{"compound": "monoclinic HfO2", "space_group": "P21/c", "system": "interstitial Ti, in its lowest form at each charge", "method": "r2SCAN", "remark": "the spin is unsure; not checked against measurements", "triple donor level (3+/2+) above Ev [eV]": 2.46, "pressure coefficient of ε(+3/+2) − EV [meV/GPa]": -11, "d(EC − ET)/dp, +3/+2 level [meV/GPa]": 17}
{"compound": "monoclinic ZrO₂", "space_group": "P2₁/c, No. 14", "system": "interstitial chlorine atom (Clᵢ)", "method": "DD-RSH-CAM", "remark": "a lower state may be missing; a charge may not be stable; this method missed its lab check", "donor level (1+/0) above Ev [eV]": 2.52, "donor ionization energy (1+/0) [eV]": 3.77, "acceptor ionization energy (0/1-) [eV]": 2.73, "acceptor level (0/1-) below Ec [eV]": 3.56}
{"compound": "Cr on Zr's site in free-standing monolayer 1T-ZrS2", "method": "HSE06", "remark": "depends on the cell's size; one charge is never the lowest in HSE06 (negative U); such values missed their lab check", "donor level (1+/0) above Ev [eV]": 0.67, "donor ionization energy (1+/0) [eV]": 1.38, "(+1/0) charge transition level relative to the vacuum level [eV]": -6.43}
{"compound": "interstitial O in non-crystalline In-Ga oxide of metal ratio In:Ga = 2:1", "system": "peroxide dumbbell when relaxed at charge 0, O–In bonds of 2.14/2.15 Å at one end and 2.27/2.28/2.63 Å at the other", "method": "HSE06 (relaxed in HSE06)", "remark": "a learned potential made the glass; not checked against measurements, and a related check on crystals missed; one site in one model; includes a lasting rearrangement of the glass", "transition level (0/2-) above Ev [eV]": 1.80}
{"compound": "4H-SiC", "space_group": "P6₃mc, No. 186", "system": "zinc at the silicon position (Zn_Si), lowest formation energy configuration for each q", "method": "DD-r2SCAN", "remark": "not checked against measurements", "double acceptor level (1-/2-) above Ev [eV]": 1.49, "pressure coefficient of ε(-1/-2) − EV [meV/GPa]": 3, "d(EC − ET)/dp, -1/-2 level [meV/GPa]": 0}
{"compound": "Cl_Zr substitutional defect in freestanding single-layer β-ZrNCl", "method": "dielectric-dependent range-separated hybrid r2SCAN", "remark": "the same atoms are lower as another defect; such values missed their lab check", "double acceptor level (1-/2-) above Ev [eV]": 3.38, "double acceptor level (1-/2-) below Ec [eV]": 0.50, "(-1/-2) charge transition level relative to the vacuum level [eV]": -4.59}
{"compound": "α-GeTe", "space_group": "R3m", "system": "Br on Te's site", "method": "HSE06 + a hydrogenic model with r2SCAN's band mass", "remark": "spin-orbit coupling matters here, and is left out; this method missed its lab check", "donor level (1+/0) above Ev [eV]": 0.73, "donor ionization energy (1+/0) [eV]": 0.00}
{"compound": "rhombohedral YOF", "space_group": "R-3m, No. 166", "system": "interstitial copper atom (Cuᵢ)", "method": "DD-RSH-CAM", "remark": "a lower state may be missing; less sure for a partly filled d or f shell; the host's gap may be too wide; this method missed its lab check", "double donor level (2+/1+) above Ev [eV]": 3.86, "double donor level (2+/1+) below Ec [eV]": 4.67, "transition level (1+/1-) above Ev [eV]": 6.99, "transition level (1+/1-) below Ec [eV]": 1.54}
{"compound": "α-quartz SiO₂", "space_group": "P3₂21, No. 154", "system": "gadolinium at the silicon position (Gd_Si)", "method": "G0W0@r2SCAN + r2SCAN relaxation energies", "remark": "an unsure finite-size correction; the carriers may be the host's own; a charge may not be stable; the host's gap may be too narrow; the carriers probably lie mostly on the host's atoms; not converged with the cell's size; not checked against measurements; 4f levels left out", "double donor level (2+/1+) above Ev [eV]": 0.56}
{"compound": "wurtzite GaN", "space_group": "P63mc", "system": "As on N's site, net spin 1 μB at charge +1 and 0 μB at charge 0", "method": "r2SCAN", "remark": "this method missed its lab check", "donor level (1+/0) above Ev [eV]": 0.06, "donor ionization energy (1+/0) [eV]": 2.30, "lab value": "GaN (P63mc): defect level above the valence band 0.6 eV (for As, donor-like state, approximate value)"}
{"compound": "a vacancy of As in free-standing monolayer arsenene (buckled honeycomb)", "method": "dielectric-dependent range-separated hybrid r2SCAN", "remark": "depends on the cell's size; such values missed their lab check", "donor level (1+/0) above Ev [eV]": 0.51, "donor ionization energy (1+/0) [eV]": 2.57, "(+1/0) charge transition level relative to the vacuum level [eV]": -5.78}
{"compound": "wurtzite CdSe", "system": "silicon at the selenium position (Si_Se)", "method": "HSE06", "remark": "spin-orbit coupling matters here, and is left out; a charge may not be stable", "transition level (4+/3+) above Ev [eV]": 0.34, "transition level (4+/3+) below Ec [eV]": 1.24, "triple donor level (3+/2+) above Ev [eV]": 0.37, "triple donor level (3+/2+) below Ec [eV]": 1.21}
{"compound": "Hf1 O4 Zr1", "space_group": "P-1, No. 2", "system": "silicon at the oxygen position (Si_O), ordered alloy, host site 2i (neighbors: 1 × Hf, 2 × Zr, 1 × O, ⟨d⟩ = 2.20 Å)", "method": "G0W0@r2SCAN + r2SCAN relaxation energies", "remark": "the host's gap may be too narrow; not converged with the cell's size; not checked against measurements", "transition level (2+/0) above Ev [eV]": 4.36, "transition level (0/2-) above Ev [eV]": 4.77}
{"compound": "C_Te defect in a free-standing GaTe monolayer", "method": "rev-vdW-DF2", "remark": "such values missed their lab check", "double acceptor level (1-/2-) above Ev [eV]": 2.13, "double acceptor level (1-/2-) below Ec [eV]": -0.68, "(-1/-2) charge transition level relative to the vacuum level [eV]": -3.37}
{"compound": "O on an outer site of S in free-standing monolayer TiS3", "method": "r2SCAN+rVV10 + SOC", "remark": "an unsure charge correction; such values missed their lab check", "transition level (0/2-) above Ev [eV]": 1.16, "transition level (0/2-) below Ec [eV]": -0.64, "(0/-2) charge transition level relative to the vacuum level [eV]": -4.43}
{"compound": "single Ti adatom on a freestanding 1T-PtS₂ monolayer", "method": "r2SCAN+rVV10", "remark": "one charge is never the lowest in HSE06 (negative U); such values missed their lab check", "double donor level (2+/1+) above Ev [eV]": -0.31, "double donor level (2+/1+) below Ec [eV]": 2.38, "(+2/+1) charge transition level relative to the vacuum level [eV]": -6.99}
{"compound": "Ge vacancy (V_Ge) in a free-standing puckered GeSe monolayer", "method": "HSE06", "remark": "an unsure charge correction; such values missed their lab check", "transition level (2+/0) above Ev [eV]": -0.26, "transition level (2+/0) below Ec [eV]": 2.17, "(+2/0) charge transition level relative to the vacuum level [eV]": -5.38, "transition level (0/2-) above Ev [eV]": 1.14, "transition level (0/2-) below Ec [eV]": 0.76, "(0/-2) charge transition level relative to the vacuum level [eV]": -3.97}
{"compound": "GeSi3", "space_group": "P-4m2", "system": "F on Ge's site, an ordered alloy", "method": "DD-RSH-CAM", "remark": "this method missed its lab check", "donor level (1+/0) above Ev [eV]": 0.27, "donor ionization energy (1+/0) [eV]": 0.62, "acceptor ionization energy (0/1-) [eV]": 0.75, "acceptor level (0/1-) below Ec [eV]": 0.14}
{"compound": "bromellite (BeO)", "system": "vanadium at the beryllium position", "method": "r2SCAN with HSE06 band edges", "remark": "less sure for a partly filled d or f shell; a charge may not be stable; an unsure finite-size correction; the host's gap may be too narrow; this method missed its lab check", "triple acceptor level (2-/3-) above Ev [eV]": 9.34, "triple acceptor level (2-/3-) below Ec [eV]": 0.23}
{"compound": "rutile MgF2", "space_group": "P42/mnm", "system": "Sc on Mg's site", "method": "G0W0@r2SCAN + r2SCAN relaxation energies", "remark": "less sure for a partly filled d or f shell; the host's gap may be too narrow; not converged with the cell's size; not checked against measurements", "donor level (1+/0) above Ev [eV]": 9.46}
{"compound": "Al1 N1", "system": "vacant nitrogen site neighboring lithium at the aluminum position (Va_N–Li_Al), lowest formation energy configuration for each q", "method": "HSE06", "remark": "not checked against measurements", "donor level (1+/0) above Ev [eV]": 1.88, "pressure coefficient of ε(+1/0) − EV [meV/GPa]": -25, "d(EC − ET)/dp, +1/0 level [meV/GPa]": 69}
{"compound": "cubic diamond (C)", "system": "interstitial platinum atom (Ptᵢ)", "method": "HSE06", "remark": "a lower state may be missing; spin-orbit coupling matters here, and is left out; less sure for a partly filled d or f shell; the host's gap may be too narrow; not converged with the cell's size; this method missed its lab check", "double donor level (2+/1+) above Ev [eV]": 0.52, "double donor level (2+/1+) below Ec [eV]": 4.77, "donor level (1+/0) above Ev [eV]": 1.88, "donor ionization energy (1+/0) [eV]": 3.42, "acceptor ionization energy (0/1-) [eV]": 2.93, "acceptor level (0/1-) below Ec [eV]": 2.36}
{"compound": "monoclinic As₂Se₃", "space_group": "P2₁/c, No. 14", "system": "interstitial silicon atom (Siᵢ)", "method": "DD-RSH-CAM", "remark": "a lower state may be missing; this method missed its lab check", "transition level (2+/0) above Ev [eV]": 0.91, "transition level (2+/0) below Ec [eV]": 1.27}
{"compound": "wurtzite InN", "space_group": "P63mc", "system": "Ti on In's site", "method": "r2SCAN with HSE06 band edges + a hydrogenic model with r2SCAN's band mass", "remark": "an unsure finite-size correction; less sure for a partly filled d or f shell; this method missed its lab check", "donor level (1+/0) above Ev [eV]": 0.67, "donor ionization energy (1+/0) [eV]": 0.01}
{"compound": "N2 O1 Si2", "space_group": "Cmc2₁, No. 36", "system": "interstitial molybdenum atom (Moᵢ)", "method": "HSE06", "remark": "a lower state may be missing; less sure for a partly filled d or f shell; the host's gap may be too narrow; this method missed its lab check", "triple donor level (3+/2+) above Ev [eV]": 0.79, "triple donor level (3+/2+) below Ec [eV]": 5.81, "double donor level (2+/1+) above Ev [eV]": 2.66, "double donor level (2+/1+) below Ec [eV]": 3.94, "transition level (1-/3-) above Ev [eV]": 5.55, "transition level (1-/3-) below Ec [eV]": 1.05}
{"compound": "Se1 Zn1", "system": "arsenic at the zinc position (As_Zn)", "method": "HSE06", "remark": "the host's gap may be too narrow", "donor level (1+/0) above Ev [eV]": 1.68, "donor ionization energy (1+/0) [eV]": 0.74, "acceptor ionization energy (0/1-) [eV]": 2.17, "acceptor level (0/1-) below Ec [eV]": 0.25, "lab value": "Se1 Zn1 (F-43m): defect level above the valence band 0.11 eV (for As, acceptor)"}
{"compound": "Zn_Sn in free-standing monolayer 1T-SnSe₂", "method": "dielectric-dependent range-separated hybrid r2SCAN", "remark": "depends on the cell's size; the same atoms are lower as another defect; a charge is only barely stable; such values missed their lab check", "donor level (1+/0) above Ev [eV]": 1.13, "donor ionization energy (1+/0) [eV]": 1.23, "(+1/0) charge transition level relative to the vacuum level [eV]": -5.92}
{"compound": "an extra La atom in amorphous SiO2", "system": "mean over cells' lowest sites", "method": "r2SCAN", "remark": "not checked against measurements; a learned potential made the glass", "transition level (3+/1+) above Ev [eV]": 2.48, "donor level (1+/0) above Ev [eV]": 4.77}
{"compound": "monoclinic Ga₂O₃", "system": "interstitial nitrogen atom (Nᵢ), lowest formation energy configuration for each q", "method": "r2SCAN", "remark": "not checked against measurements", "acceptor ionization energy (0/1-) [eV]": 1.85, "pressure coefficient of ε(0/-1) − EV [meV/GPa]": -7, "d(EC − ET)/dp, 0/-1 level [meV/GPa]": 52}
{"compound": "Ge_Sn defect in a free-standing SnO monolayer", "method": "rev-vdW-DF2", "remark": "one charge is never the lowest in HSE06 (negative U); such values missed their lab check", "donor level (1+/0) above Ev [eV]": -0.12, "donor ionization energy (1+/0) [eV]": 3.17, "(+1/0) charge transition level relative to the vacuum level [eV]": -5.70}
{"compound": "alpha-Sb₂Te₃", "system": "tin at the tellurium position (Sn_Te), Wyckoff 6c, CN = 3 (Sb), d_avg = 3.00 Å", "method": "DD-RSH-CAM + a hydrogenic model with r2SCAN's band mass", "remark": "an unsure finite-size correction; a lower state may be missing; spin-orbit coupling matters here, and is left out; this method missed its lab check", "acceptor ionization energy (0/1-) [eV]": 0.00, "acceptor level (0/1-) below Ec [eV]": 0.28, "double acceptor level (1-/2-) above Ev [eV]": 0.00, "double acceptor level (1-/2-) below Ec [eV]": 0.28}
{"compound": "GaAl7N8", "space_group": "Cm", "system": "Sb on Al's site, an ordered alloy, on the 4b site with 4 N neighbours at a mean 1.89 Å", "method": "DD-RSH-CAM", "remark": "a charge may not be stable", "double donor level (2+/1+) above Ev [eV]": 3.75, "double donor level (2+/1+) below Ec [eV]": 2.23, "donor level (1+/0) above Ev [eV]": 3.79, "donor ionization energy (1+/0) [eV]": 2.19}